Compound & Space group & System & Theory & Remark & Result \\
\hline
PdRhSe3 & No. 148 & (10-10) surface, 7.3 Å film & HSE06 & doubtful: it includes the strain energy of another functional's geometry & surface energy 0.69 J/m2 \\
MgTiZn & No. 129 & (100) surface, 7.9 Å film & HSE06 & - & density of states within about 0.2 eV of the Fermi level 0.542 states/eV per atom \\
BiSbAs2Se2 & C2/m & - & MACE-MPA-0 (machine-learned potential) & doubtful: it includes the strain energy of another functional's geometry & energy of formation -0.09 eV/atom \\
YRu2CP & No. 63 & (100) surface, 3.7 Å film & HSE03 & doubtful: it includes the strain energy of another functional's geometry & surface energy 1.94 J/m2 \\
Sc3SnN2 & P63/mmc & C substituting for N, 1 in 12 & r2SCAN & - & substitution energy 2.46 eV \\
TiTaW2 & No. 44 & - & vdW-DF2 & - & transverse speed of sound in a polycrystal 2.170 km/s; elastic Debye temperature 279.0 K \\
Ba2CuP2O8 & No. 12 & (001) surface, 6.6 Å film & HSE06 & not the ground state & electron affinity 3.01 eV \\
LaRhNiP2 & P4/nmm & (100) surface, 6.1 Å film & HSE06 & - & calculated band gap 0.00 eV \\
ScHf2Pt9 & No. 123 & neutral interstitial oxygen, 24-atom cell & SOGGA & - & density of states within about 0.4 eV of the Fermi level 0.451 states/eV per atom \\
Sc2HfGa & No. 123 & - & PBEsol+SOC & doubtful & mean Fermi velocity 2.725 10⁵ m/s \\
OsSbS & No. 14 & - & r2SCAN & - & volume 18.7 Å³/atom \\
Na5PO4Te & No. 129 & - & PBEsol & - & energy of formation -1.83 eV/atom \\